DFT results

crystal; symmetry; system; functional; remark; result
Nb1 W3; Fm-3m; start: PBEsol; G₀W₀@PBEsol; -; "excited-electron lifetime at 2 eV from one-shot GW on top of PBEsol 21.6 fs; electron IMFP at 2 eV from PBEsol-based G0W0 15.3 nm; τh at 2 eV (G₀W₀, PBEsol starting point) 10.9 fs; hole inelastic mean free path at 2 eV (G0W0 on top of PBEsol) 4.8 nm; electron IMFP at 5 eV from PBEsol-based G0W0 1.9 nm"
As1 Co1 O3 Sc1 Sr2; P4/nmm; -; r2SCAN; -; heat of formation -2.6 eV/atom
As3 Cu2 Gd2 O1; P2_1/m; temperature: 300; r2SCAN; "without scattering by electrons or spins; metallic, and in good metals electrons carry most of the heat; the lattice part leaves out scattering by electrons, so may be too high"; "lattice thermal conductivity along the most conductive direction at 300 K (BTE, r2SCAN) 5.12 W/m-K; lattice contribution to the thermal conductivity at 300 K (directional average, single isotope per element, r2SCAN + BTE) 3.81 W/m-K; lattice thermal conductivity along the a axis at 300 K from the Boltzmann transport equation with r2SCAN 4.91 W/m-K; b-axis κl at T = 300 K obtained by solving the BTE with the r²SCAN functional 5.12 W/m-K; phonon thermal conductivity along the c axis at 300 K from r2SCAN Boltzmann transport calculations 1.33 W/m-K"
weberite-type Na2Te2O7; -; (010) slab; r2SCAN; -; γ_surf 0.9 J/m²
Ga2 Mn6 Sn4 Tm1; P6/mmm; -; r²SCAN+DMFT at 600 K with a fixed double counting, paramagnetic, with an assumed rate for phonons; -; "DMFT resistivity at 600 K 235 μΩ·cm; thermopower S (DMFT, PM phase, 600 K) -2 uV/K"
Cu5 Ga1 Pd2; P4/mmm; (112) slab; r2SCAN; -; work function 4.8 eV
F7 In1 Sr2; P2_1/c; -; TASK; -; calculated Eg 7.7 eV
antiperovskite Pr3InN; Pm-3m; -; r2SCAN; -; heat of formation -1.0 eV/atom